Simulation summary

[DD-PBE0 on HSE06 geometries] wurtzite ZnO [P63mc, #186], Li_Zn-V_O associate, charge 0, spin 1/2, about Cs symmetry, nucleus: Zn with 3 O at 1.93 to 1.94 Å, 3.27 Å from the atom with the most spin (remark: this charge is never the stable one): quadrupole coupling constant of ⁶⁷Zn = 42.0 MHz, net spin within the atom's Voronoi cell = 0.177 electrons